Calculated properties

According to r2SCAN meta-GGA, H_i defect in amorphous In-Ti oxide, cation ratio In:Ti = 5:1 (N = 155 atoms, sample 1, EF − E_CBM = 0, with respect to ½H2) (remark: a learned potential made the glass; not checked against measurements) has an E_f at the most stable site (q = +1) of -1.37 eV and a ΔEf(q = -1) at the lowest-energy site, with q = -1 limited to the hydride of 0.63 eV. According to HISS, a-In-Ga-Zn-O (In:Ga:Zn = 2:1:1) containing an H_i defect (N = 171 atoms, sample 5, EF − E_CBM = 0, with respect to ½H2) (remark: a learned potential made the glass; not checked against measurements) has a ΔEf(q = -1) at the lowest-energy site, with q = -1 limited to the hydride of 0.26 eV. According to HSE06 (relaxed in HSE06), interstitial H in amorphous In-Sn-Zn oxide (In:Sn:Zn = 3:1:2) (mean over samples, Fermi level at the conduction band minimum, against ½H2) (remark: a learned potential made the glass; not checked against measurements) has an E_f at the most stable site (q = +1) of -1.30 eV and a ΔEf(q = -1) at the lowest-energy site, with q = -1 limited to the hydride of 1.06 eV. According to HSE06 (relaxed in HSE06), a-In-Ga-Sn-O (In:Ga:Sn = 4:1:1) containing an H_i defect (N = 155 atoms, sample 3, EF − E_CBM = 0, with respect to ½H2) (remark: a learned potential made the glass; not checked against measurements; includes a lasting rearrangement of the glass) has a ΔEf of OH adjacent to two trapped electrons at its lowest-energy site (q = -1) of -0.27 eV.